Calculated properties

CoGe2 (Cmce), -1.5% biaxial strain in the (001) plane by HSE06 hybrid DFT -> volume 13.6 Å³ per atom
A15 SnMo₃ (Pm3̄n, cubic), -0.8% biaxial strain in the (110) plane by r2SCAN meta-GGA -> lowest optical phonon at the zone centre (negative if imaginary) 105.4 cm⁻¹